Calculated properties

r2SCAN+rVV10 gives the reaction Si-CH3 + NH3 → Si-NH2 + CH4 of one molecule with one Si-CH3 bond in methylated silica glass (SiCOH) with three Si atoms per methyl group (simulation cell Si30C10O55H30) (in the product state for a single 1.84 Å bond selected for its low transition-state energy, attacked Si coordinated by 3 O and 1 C, leaving C by 3 H and 1 Si at 107°, 113° and 114° to that bond) (remark: the glass is a bond-switching model) a Bader charge of the attacked Si of 3.23 e and a Bader charge of the molecule's N of -1.64 e.